Calculated properties

trigonal Cd$_{2}$AsCl (space group P3m1)
functional: PBE
C$_{44}$: 4.96 GPa

rhombohedral Cu$_{2}$Zn$_{3}$O$_{5}$ (space group R3m)
functional: SevenNet-0 (machine-learned potential)
C$_{44}$: 22.64 GPa

B2 CdAg
functional: PBEsol
C$_{44}$: 58.14 GPa
Poisson's ratio (Hill): 0.405

SrZrPd4Al4 (space group P4mm)
functional: MACE-MPA-0 (machine-learned potential)
C$_{44}$: 25.33 GPa
Poisson's ratio (Hill): 0.387
longitudinal sound velocity v$_{l}$ (polycrystalline): 4.394 km/s
transverse wave speed c$_{T}$ in a polycrystalline solid: 1.887 km/s
Debye temperature from elastic constants: 239.2 K

rhombohedral SnSSe (space group R3m)
functional: PET-OMat-S (machine-learned potential)
C$_{44}$: 22.00 GPa

rhombohedral LiBiO$_{3}$ (space group R3c)
functional: MACE-MPA-0 (machine-learned potential)
C$_{44}$: 53.48 GPa
Poisson's ratio (Hill): 0.241
longitudinal sound velocity v$_{l}$ (polycrystalline): 4.513 km/s
transverse wave speed c$_{T}$ in a polycrystalline solid: 2.637 km/s
Debye temperature from elastic constants: 379.1 K

wurtzite ZnTe
functional: SevenNet-0 (machine-learned potential)
C$_{44}$: 13.74 GPa

FeZnTe2 (space group R3m)
functional: SevenNet-0 (machine-learned potential)
remark: not the ground state
C$_{44}$: 11.52 GPa
Poisson's ratio (Hill): 0.368
longitudinal sound velocity v$_{l}$ (polycrystalline): 3.391 km/s
transverse wave speed c$_{T}$ in a polycrystalline solid: 1.549 km/s
Debye temperature from elastic constants: 169.5 K

cubic Mo (space group Im$\bar{3}$m)
functional: PBEsol
C$_{44}$: 107.3 GPa
lab value: C44 109.2 GPa (bcc, 298 K)

IrO2 (space group P42/mnm)
functional: PET-OMAD-S (machine-learned potential)
C$_{44}$: 113.7 GPa
Poisson's ratio (Hill): 0.343

face-centered cubic Ag
functional: revPBE+D3(BJ)
C$_{44}$: 60.83 GPa
lab value: C44 46 GPa (fcc, single crystal)

rhombohedral RuNbN$_{2}$ (space group R$\bar{3}$m)
functional: MACE-MPA-0 (machine-learned potential)
C$_{44}$: 76.94 GPa
Poisson's ratio (Hill): 0.432
longitudinal sound velocity v$_{l}$ (polycrystalline): 6.070 km/s
transverse wave speed c$_{T}$ in a polycrystalline solid: 2.102 km/s
Debye temperature from elastic constants: 325.7 K